DFT results

1. bare W(110) surface, ordered monolayer of the phosphonic acid C18H39O3P (R-PO(OH)2 → RPO3* + H2, R = octadecyl): optB88-vdW on rev-vdW-DF2 geometries (remark: not checked against measurements; a small difference, which magnifies errors) reaction energy per added molecule (on going from 3.54 to 4.04 per nm², negative if favourable) -5.7 eV, reaction energy per added molecule (on going from 4.04 to 4.72 per nm², negative if favourable) -6.1 eV
2. bare Mo(110), inhibitor layer of acetone (bound by acetone → C3H5O* + ½ H2), 1.54 nm² cell: RPBE//r²SCAN+rVV10 (remark: r2SCAN+rVV10 missed its lab check on layers' densities and losses) reaction energy per added molecule (from 3.9 to 4.6 per nm²) 1.45 eV, reaction energy per added molecule (from 4.6 to 5.2 per nm²) 1.55 eV
3. bare Ru(0001) surface, ordered monolayer of the phosphonic acid C11H26NO3P (R-PO(OH)2 → RPO3H* + ½ H2, R = 11-aminoundecyl): rev-vdW-DF2 (remark: not checked against measurements; a small difference, which magnifies errors) reaction energy per added molecule (on going from 3.17 to 3.97 per nm², negative if favourable) -3.3 eV, reaction energy per added molecule (on going from 3.97 to 4.54 per nm², negative if favourable) -3.5 eV
4. bare Cu2O(111), ordered monolayer of the carboxylic acid C13H26O2 (R-COOH → RCOO* + H*, R = dodecyl, H* on a surface anion): rev-vdW-DF2 (remark: not checked against measurements; a non-stoichiometric surface may be more stable; a small difference, which magnifies errors; at one density or more, not every molecule is bonded to the surface; at one density or more, protons moved, so the layer isn't quite the equation's product; at one density or more, includes a rearrangement of the surface) reaction energy per added molecule (on going from 3.23 to 4.84 per nm², negative if favourable) -1.8 eV
5. amorphous SiO2 with a methylated surface, used as a model of SiOCH, having 2.8 Si-CH3 and 1.4 OH per square nanometer, inhibitor layer of ethanol (bound by EtOH → C2H5O* + H*, opening a bond of the surface), cell footprint 1.45 nm²: optB88-vdW//r²SCAN+rVV10 (remark: r2SCAN+rVV10 missed its lab check on layers' densities and losses; one patch of a glass that a learned potential made; sensitive to the site; the slab may have a lower form; this layer may not form) reaction energy per added molecule (from 0 to 0.7 per nm²) -1.39 eV, reaction energy per added molecule (from 0.7 to 1.4 per nm²) -1.09 eV, reaction energy per added molecule (from 1.4 to 2.1 per nm²) -0.63 eV, reaction energy per added molecule (from 2.1 to 2.8 per nm²) -0.67 eV, reaction energy per added molecule (from 2.8 to 3.4 per nm²) -0.86 eV, reaction energy per added molecule (from 3.4 to 4.1 per nm²) -0.46 eV
6. bare Ta(110), ordered monolayer of the thiol C12H26S (R-SH → RS* + ½ H2, R = dodecyl): BEEF-vdW on rev-vdW-DF2 geometries (remark: not checked against measurements; a small difference, which magnifies errors) reaction energy per added molecule (on going from 3.72 to 4.35 per nm², negative if favourable) -3.4 eV, reaction energy per added molecule (on going from 4.35 to 5.21 per nm², negative if favourable) -1.3 eV
7. bare Cu(111) surface, ordered monolayer of the alkyne C12H5F17 (R-C≡CH → RCC* + ½ H2, R = 1H,1H,2H,2H-perfluorodecyl): BEEF-vdW on rev-vdW-DF2 geometries (remark: not checked against measurements; a small difference, which magnifies errors) reaction energy per added molecule (on going from 2.60 to 3.04 per nm², negative if favourable) -0.8 eV, reaction energy per added molecule (on going from 3.04 to 3.64 per nm², negative if favourable) -1.3 eV
8. disordered RuO2 layer on Ru(0001), with 3.8 OH per nm² (a model of ruthenium's native oxide), inhibitor layer of butanethiol (bound by BuSH + OH* → C4H9S* + H2O), cell footprint 1.57 nm²: optB88-vdW//r²SCAN+rVV10 (remark: r2SCAN+rVV10 missed its lab check on layers' densities and losses; its electronic state is in doubt; one patch of a glass that a learned potential made; sensitive to the site) reaction energy per added molecule (from 0 to 0.6 per nm²) -1.59 eV, reaction energy per added molecule (from 0.6 to 1.3 per nm²) -1.51 eV, reaction energy per added molecule (from 1.3 to 1.9 per nm²) -1.45 eV, reaction energy per added molecule (from 1.9 to 2.5 per nm²) -1.01 eV, reaction energy per added molecule (from 2.5 to 3.2 per nm²) -1.34 eV, reaction energy per added molecule (from 3.2 to 3.8 per nm²) -0.99 eV